Simulation summary

formula; functional; remark; σ(min. single-hop Ea) over void-adjacent sites (N2 migration, q = 0) [eV]
N2 as a molecular interstitial in an amorphous oxide with cation composition In:Zn = 5:1; HISS; "a learned potential made the glass; not checked against measurements; a lower hop is often missed; one hop doesn't show how mobile it is"; 0.88